First-principles data

r2SCAN+U gives KMo2O6 [P4/m] a crystal density of 4.67 g cm⁻³, a formation energy ΔEcp relative to the most competing phases of 34 meV atom⁻¹ and an electronic DOS g(EF) of 0.12 per eV per atom.
r2SCAN+rVV10 predicts that CsRb2AuBr4 [I4/mmm] has an atomic volume of 38.7 Å^3/atom.
r2SCAN with spin-orbit coupling in second variation predicts that LiMnWCl6 [P312] has an orbital magnetic moment of the most magnetic atom (r2SCAN) of 0.000 Bohr magnetons.
DFT-r2SCAN gives YAl2Ge [P4/mmm] a bulk modulus B of 78 GPa.